We ran r2SCAN on Al<sub>6</sub>Ir<sub>2</sub>CoTi<sub>3</sub> (Cmmm, orthorhombic) (under 10 GPa) and found that its maximum first-shell bond length around iridium is 2.861 Å and its volumetric strain is -5.556 %.